{"compound": "rhombohedral ordered AlP₀.₄As₀.₆", "space_group": "R3m", "method": "rev-vdW-DF2", "CBM effective mass [m_e]": 0.33}
{"compound": "paraelectric lithium tantalate", "system": "+4.5% equibiaxial strain in (0001)", "method": "DFT (PBEsol)", "remark": "doubtful", "CBM effective mass [m_e]": 0.59}
{"compound": "lead(II) oxide", "system": "2D sheet, keeping the SnO lattice", "method": "GLLB-SC", "CBM effective mass [m_e]": 0.44}
{"compound": "stannite CuZn₂GaS₄", "system": "-1% uniaxial deformation along [001]", "method": "PBE+D3(BJ)", "CBM effective mass [m_e]": 0.16}